Simulation summary

* trigonal rubidium hexafluorogermanate: HSE06 calculated VBM–CBM gap 8.6 eV